Simulation summary

With r2SCAN+rVV10, we obtain for tetragonal (P42/nmc) Hf0.5Zr0.5O2 with Eu on 18.8% of the cation sites and compensating vacancies on 4.69% of the O sites (stress-free, one quasi-random Hf13Zr13Eu6O61 cell) (remark: the tetragonal cell is distorted, and is tetragonal only on average; nearer to cubic than to tetragonal) an effective coordination number of Eu of 7.4, a mean bond length of Eu of 2.366 Å, an effective coordination number of Hf of 6.7, a mean bond length of Hf of 2.136 Å, an effective coordination number of Zr of 6.7 and a mean bond length of Zr of 2.157 Å.